First-principles data

According to r²SCAN, the lanthanum iron aluminum oxide La3FeAl2O9 (space group Cmmm, no. 65) has a maximum distance from La to its first-shell neighbors of 2.760 angstrom.